Calculated properties

Calculations on the 193Ir Mössbauer spectrum of intermetallic Zr$_{3}$Ir$_{2}$In$_{3}$ [P$\bar{6}$2m] with r2SCAN meta-GGA yield a QS(Ir) of 4.05 mm/s, a principal EFG component V$_{zz}$ at the Ir site of 26.3 ×10²¹ V/m² and an electric field gradient asymmetry η at the iridium nucleus of 0.00.
Calculations on the 193Ir Mössbauer spectrum of intermetallic Y$_{2}$Ir$_{3}$Al [R$\bar{3}$m] with r2SCAN meta-GGA yield a QS(Ir) of 5.29 mm/s, a principal EFG component V$_{zz}$ at the Ir site of 29.9 ×10²¹ V/m² and an electric field gradient asymmetry η at the iridium nucleus of 0.98.
With r2SCAN meta-GGA, we obtain for lanthanum nickel iridium germanide (La$_{2}$NiIr$_{4}$Ge$_{3}$) [P$\bar{4}$m2] a size of the Ni NMR quadrupolar coupling C$_{Q}$ of 0.279 MHz and a max. NQR freq. (Ni) of 0.139 MHz.
Calculations on intermetallic Mg$_{3}$HfPt$_{4}$ [Pmma] with r2SCAN meta-GGA yield a principal EFG component V$_{zz}$ at the Hf site of -8.30 ×10²¹ V/m², an electric field gradient asymmetry η at the hafnium nucleus of 0.18, a size of the Hf NMR quadrupolar coupling C$_{Q}$ of 676 MHz and a max. NQR freq. (Hf) of 144 MHz.
Calculations on copper hafnium selenide (Cu$_{2}$HfSe$_{3}$) [C2/m] with r²SCAN + spin-orbit coupling (remark: The undoped crystal's own electrons and holes change the coefficient by 10 μV/K or more up to 10¹⁸ per cm³ at 600 K and up to 10¹⁹ at 900 K, and the second set's often at heavier doping and lower temperature too. Those values, of which some even have their sign reversed, hang on the gap, and on giving electrons and holes the same relaxation time. r2SCAN usually makes a gap too narrow) yield an intrinsic σ/τ along the most conductive axis at 300 K of 5.7e-06 ×10¹⁸ per Ω m s and a second-largest principal value of intrinsic σ/τ at 300 K of 1.3e-06 ×10¹⁸ per Ω m s.
Calculations on Ba2Pd6AuBi [R-3] with r2SCAN meta-GGA yield a principal EFG component V$_{zz}$ at the Au site of 44.2 ×10²¹ V/m², an electric field gradient asymmetry η at the gold nucleus of 0.00, a size of the Au NMR quadrupolar coupling C$_{Q}$ of 584 MHz and a max. NQR freq. (Au) of 292 MHz.
With HSE06 hybrid DFT, we obtain for Ce(OH)2Cl [P21/m] a size of the largest magnetic moment inside any cerium atomic sphere of 0.95 Bohr magnetons.
Calculations on a Sb-on-Ti antisite (Sb$_\text{Ti}$) in ScTiSbO$_{6}$ [P$\bar{3}$1c] (in the growth that favours it most) with r²SCAN with HSE06 band edges (remark: further charges may be stable) yield a defect formation energy ΔH$_{D}$,q (q = 0, E$_{F}$ = E$_{V}$) of 0.83 eV.
Calculations on Ti4Nb3Bi [P4/mmm] with r²SCAN + spin-orbit coupling yield a Ti orbital magnetic moment (spin quantization axis along c) of -0.023 Bohr magnetons and a titanium orbital moment m$_{orb}$ for S ∥ a of -0.026 Bohr magnetons.
With GW (G0W0 from HSE06), we obtain for kesterite Cu$_{2}$ZnSnSe$_{4}$ [I$\bar{4}$] a calculated direct band gap of 1.05 eV. In experiments on it, the band gap is 1.0 eV (kesterite, approximate value).
Calculations on intermetallic MgIrCuZn [Pmmm] with r2SCAN meta-GGA yield a size of the Ir NMR quadrupolar coupling C$_{Q}$ of 182 MHz and a max. NQR freq. (Ir) of 99.4 MHz.
Calculations on intermetallic Sc$_{3}$Co$_{2}$In [P4/mmm] with r²SCAN + spin-orbit coupling yield a MAE/V of -0.12 MJ/m³ and a MCA energy of -0.041 meV per magnetic atom.
Calculations on electrons in CsHSeO$_{4}$ [P2$_{1}$/c] with r²SCAN + spin-orbit coupling yield a thermopower at 300 K for a doping level of 1e+21 cm⁻³ of -19 uV/K.
With HSE06 hybrid DFT, we obtain for holes in low-temperature La$_{2}$WO$_{6}$ (remark: The holes are so heavy that they may hop rather than move in bands, which the calculation assumes) a maximum power factor divided by relaxation time at 900 K of 7.2 ×10¹⁰ W/(m K² s).
With r2SCAN meta-GGA, we obtain for yttrium ruthenium iridium boride (Y$_{2}$Ru$_{4}$IrB$_{4}$) [Fmmm] a principal EFG component V$_{zz}$ at the Ir site of -22.9 ×10²¹ V/m², an electric field gradient asymmetry η at the iridium nucleus of 0.76, a size of the Ir NMR quadrupolar coupling C$_{Q}$ of 452 MHz and a max. NQR freq. (Ir) of 247 MHz.
With r2SCAN meta-GGA, we obtain for intermetallic Sr$_{2}$IrPd$_{3}$Ga$_{4}$ [P$\bar{4}$m2] a principal EFG component V$_{zz}$ at the Ir site of 12.0 ×10²¹ V/m² and an electric field gradient asymmetry η at the iridium nucleus of 0.00.
With r2SCAN meta-GGA, we obtain for intermetallic PtCu$_{5}$Au$_{6}$ [Immm] a principal EFG component V$_{zz}$ at the Pt site of -4.81 ×10²¹ V/m² and an electric field gradient asymmetry η at the platinum nucleus of 0.20.
With GW (G0W0 from r²SCAN), we obtain for Cu$_{2}$ZnSiS$_{4}$ [Pmn2$_{1}$] a calculated direct band gap of 2.76 eV, a calculated E$_{gap}$ with SO coupling of 2.76 eV and a calculated smallest direct gap including spin–orbit coupling (SOC) of 2.76 eV. Experiment gives Cu2ZnSiS4 (Pmn21) a smallest direct gap of 3.48 eV (wurtz-stannite, single crystal, E parallel to c, extrapolated to 0 K, piezoreflectance) and a band gap of 3.04 eV (orthorhombic, wurtzite-derived).
Calculations on intermetallic VMn$_{2}$Ru$_{3}$ [P4/mmm] with r²SCAN + spin-orbit coupling yield a Mn orbital magnetic moment (spin quantization axis along c) of 0.024 Bohr magnetons and a manganese orbital moment m$_{orb}$ for S ∥ a of 0.024 Bohr magnetons.
With r2SCAN meta-GGA, we obtain for Mg3PtAu2Ga3 [P-62m] a principal EFG component V$_{zz}$ at the Au site of 25.3 ×10²¹ V/m², an electric field gradient asymmetry η at the gold nucleus of 0.00, a size of the Au NMR quadrupolar coupling C$_{Q}$ of 335 MHz and a max. NQR freq. (Au) of 167 MHz.
Calculations on holes in Nb$_{2}$NiSe$_{2}$S$_{4}$ [C2/m] with HSE06 + spin-orbit coupling yield a thermopower at 300 K for a doping level of 1e+18 cm⁻³ of -5 uV/K.
Calculations on PaI2Br2 [Cmmm] with r²SCAN+rVV10 yield a total magnetic moment per atom of 0.00 Bohr magnetons per atom.
Calculations on Ca3Bi2Sb [P63/mcm] with r²SCAN+rVV10 yield a T$_{lum}$ (film thickness 10 nm) of 61 %.
With r2SCAN meta-GGA, we obtain for barium silver gold silicide (BaAgAu$_{2}$Si) [P4/mmm] a principal EFG component V$_{zz}$ at the Au site of -32.9 ×10²¹ V/m², an electric field gradient asymmetry η at the gold nucleus of 0.18, a size of the Au NMR quadrupolar coupling C$_{Q}$ of 435 MHz and a max. NQR freq. (Au) of 219 MHz.